DFT results

Calculations on the (011) facet of Ag8 Co1 S8 Sn3 Te4 [Fmm2, #42] with r²SCAN yield a surface energy of 0.31 J m-2.
With r2SCAN+U, we obtain for the (100) facet of Cr1 O6 Sb1 Sn1 [P42nm, #102] a surface energy of 1.58 J m-2.
With r²SCAN, we obtain for the (010) surface of Sc5Zr4N10 [C2/m] a surface energy of 1.31 J m-2.
Calculations on the (210) facet of spinel CdAl2Se4 with r2SCAN+rVV10 yield a surface energy of 0.66 J m-2.
With r²SCAN, we obtain for the (10-12) surface of BaSnSi3O9 [P-6c2] (remark: may be polar) a surface energy of 1.40 J m-2.
With r²SCAN, we obtain for the (100) facet of Fe4 Ge1 Mn1 [Cmmm, #65] a surface energy of 1.83 J m-2.
With r²SCAN, we obtain for the (201) surface of Y2In [Pnma] a surface energy of 1.06 J m-2.
Calculations on the (110) surface of Ca5Si2N6 [C2/c] with r²SCAN yield a surface energy of 1.18 J m-2.
Calculations on the (11-20) facet of Al2 In1 N3 [P63mc, #186] with r²SCAN yield a surface energy of 1.66 J m-2.
With PBEsol, we obtain for the (210) facet of Ce1 Mg1 Sn1 [Pnma, #62] a surface energy of 0.90 J m-2.
With RPBE, we obtain for the (211) facet of zinc-blende Sn0.5Ge0.5 a surface energy of 0.62 J m-2.
With r²SCAN, we obtain for the (101) facet of Cd1 Ge1 Rh2 [P4/mmm, #123] a surface energy of 1.37 J m-2.
Calculations on the (210) facet of Ba1 In1 Nb1 O6 Sr1 [F-43m, #216] with r²SCAN yield a surface energy of 1.34 J m-2.
With r²SCAN, we obtain for the (100) facet of Ag3 Hf1 Te4 [P-43m, #215] a surface energy of 0.29 J m-2.
Calculations on the (20-1) facet of Ge2 Ho2 Rh1 [C2/m, #12] with r²SCAN yield a surface energy of 1.06 J m-2.
With r²SCAN, we obtain for the (130) facet of Cu1 Hf1 Ir1 [Cmcm, #63] a surface energy of 2.08 J m-2.
With r²SCAN, we obtain for the (102) facet of Ga2 Sn1 Te1 [I-42d, #122] a surface energy of 0.53 J m-2.
Calculations on the (104) facet of Bi3 Br2 Na1 O4 [Amm2, #38] with r²SCAN yield a surface energy of 0.51 J m-2.
With r²SCAN, we obtain for the (1-11) facet of Ga31 O48 Y1 [P1, #1] a surface energy of 1.37 J m-2.
With r²SCAN, we obtain for the (150) surface of BaAg4Ga2 [Cmmm] a surface energy of 0.80 J m-2.
Calculations on the (132) facet of Cu1 Ga2 In3 Rh6 [Cmmm, #65] with r²SCAN yield a surface energy of 1.56 J m-2.
Calculations on the (010) facet of ordered Hg0.25Zn0.75Se [Pmn21, #31] (differently terminated) with r²SCAN yield a surface energy of 0.34 J m-2.
With r²SCAN, we obtain for the (01-11) surface of Pd2Pt [P-3m1] a surface energy of 1.61 J m-2.
Calculations on the (10-1) surface of Pt7Sn(SO4)8 [P-1] with r²SCAN yield a surface energy of 0.40 J m-2.